When an In atom (bonded to 6 O; 2.60 Å from the defect) at interstitial H (charge +1; as a hydroxyl; nearest metals Ga at 2.5 Å, In at 2.6 Å, In at 2.8 Å, Zn at 2.8 Å and Ga at 2.8 Å) in am-InGaZnO4 is calculated with HSE06 on r²SCAN geometries (remark: such values missed their lab check, which had only other elements; a learned potential made the glass), the quadrupole coupling C_Q of ¹¹⁵In is 170 MHz.
When the reaction CH3CH(CH3)NC(CH3)N* → CH3C(CH3)NC(CH3)N* + H* on Cu(111) is calculated with RPBE//rev-vdW-DF2, the activation barrier from the adsorbed reactant is 1.02 eV.
We ran r²SCAN+rVV10 on a free-standing (001) film of 10 cation layers cut from rutile (P42/mnm) TiO2 (2×2 cell, with 2 H2O taken up on each face per 84 Å² cell) (remark: not checked against measurements) and found that its surface stress along the cell's 9.17 Å edge (positive if tensile) is -0.08 N/m, its surface stress perpendicular to the cell's 9.17 Å edge (positive if tensile) is -0.09 N/m and its magnitude of the shear surface stress along the cell's 9.17 Å edge is 0.11 N/m.
We ran r²SCAN+rVV10//rev-vdW-DF2 on Al(CH3)ClF adsorbed on Al-terminated γ-TiAl(110) (remark: the same calculation in rev-vdW-DF2 missed its lab check on binding energies; the slab's lower magnetic state isn't used) and found that its harmonic free energy of adsorption at 10 Pa (200 °C) is -0.68 eV, its harmonic free energy of adsorption at 10 Pa (300 °C) is -0.40 eV and its harmonic free energy of adsorption at 10 Pa (400 °C) is -0.14 eV.
We ran a collision-limit estimate on PBE0-D3(BJ) on the gas-phase reaction In(OH)3 → In(OH)2 + OH (remark: not checked against measurements) and found that its log10 of an upper bound on the high-pressure rate constant in s⁻¹ (200 °C) is -18.2, its log10 of an upper bound on the high-pressure rate constant in s⁻¹ (300 °C) is -11.9 and its log10 of an upper bound on the high-pressure rate constant in s⁻¹ (400 °C) is -7.5.
When pseudomorphic Ti on Pd(100) is calculated with r²SCAN+rVV10 (remark: this method missed its lab check on wetting; the slab's magnetism may be an artefact), the energy per atom to add monolayer 1 from the unstrained bulk metal (negative if it wets) is -0.54 eV, the energy per atom to add monolayer 2 from the unstrained bulk metal is -0.27 eV, the energy per atom to add monolayer 3 from the unstrained bulk metal is 0.11 eV, the change in surface energy from the first monolayer, against the bulk metal is -1.14 J/m², the binding energy per atom of the first monolayer against free atoms (positive if bound) is 5.41 eV and the energy per atom to bury the first monolayer under the substrate's top layer is -1.31 eV.
When interstitial N at the Si-terminated CoSi2(111)/Ta-terminated WC-type TaN(0001) coincidence interface (1 solute per 0.86 nm², 7:12 surface unit cell match, twist angle 10.9°, TaN strain -2.2% and -2.2%) is calculated with PBEsol (remark: the same calculation in r2SCAN missed its lab check; an idealized interface, with no sites tried inside the TaN; the conductor would break within itself first), the Rice-Wang change in the work of separation per solute atom (negative if embrittling) (solute on the TaN fracture surface) is -1.54 eV.
We ran r²SCAN on gold incorporated on the silicon sublattice in Ti5Si3 (P6_3/mcm, hexagonal) (remark: not checked against measurements) and found that its solution energy (against bulk Au and bulk Si) is 1.61 eV.
When the reaction Hf(NO3)4 → Hf(NO3)3* + NO3* on amorphous MoO3, OH coverage 4.1 nm⁻² (native MoOx model) (1.46 nm² slab cell, gas phase at 10 Pa) is calculated with transition-state theory on optB88-vdW//r²SCAN+rVV10 (remark: r2SCAN+rVV10 missed its lab check on sticking probabilities; a higher saddle may lie on the way; an unconfirmed saddle; an upper limit; one patch of a glass that a learned potential made; other bonds change too; the product can fall back, so it assumes a further step that takes 1 s; with estimated vibrations), the log10 of the net rate per site in s⁻¹, ignoring competing reactions (150 °C) is -15.0, the log10 of the net rate per site in s⁻¹, ignoring competing reactions (250 °C) is -14.9, the log10 of the net rate per site in s⁻¹, ignoring competing reactions (350 °C) is -14.9 and the log10 of the net rate per site in s⁻¹, ignoring competing reactions (450 °C) is -14.8.
When the reaction Ru(CH3)Cp(CO)* → Ru(CH3)(CO)* + (Cp)* on Ru(0001) is calculated with r²SCAN+rVV10//rev-vdW-DF2 (remark: the same calculation in rev-vdW-DF2 missed its lab check; DFT didn't follow the whole path), the activation barrier from the adsorbed reactant is 0.68 eV.
When a neutral Te atom interacting with a neutral Ba atom in vacuum (lowest state found, referenced to the free atoms) is calculated with scalar-relativistic PBE0 (remark: not checked against measurements), the interaction energy (0.8 Å apart) is 797.8 eV, the interaction energy (0.9 Å apart) is 513.6 eV, the interaction energy (1 Å apart) is 336.5 eV, the interaction energy (1.1 Å apart) is 227.3 eV, the interaction energy (1.2 Å apart) is 157.6 eV and the interaction energy (1.3 Å apart) is 111.0 eV.
We ran LAK on r²SCAN geometries on an O atom (of a hydroxyl; neighbours In at 2.19 Å (which has 5 O), In at 2.24 Å (7 O), In at 2.28 Å (6 O); H at 1.004 Å; 1.0 Å from the defect) at interstitial H (charge -1; as a hydroxyl; nearest metals In at 2.4 Å, In at 2.5 Å, In at 2.6 Å, In at 2.8 Å and In at 3.1 Å) in am-In2O3 (remark: such values missed their lab check; a learned potential made the glass; the structure isn't a minimum in HSE06; metals trap two of the electrons, and in HSE06 such forms are almost never as stable as charge +1; includes a lasting rearrangement of the glass) and found that its quadrupole coupling C_Q of ¹⁷O is -3.71 MHz and its field-gradient asymmetry η is 0.58.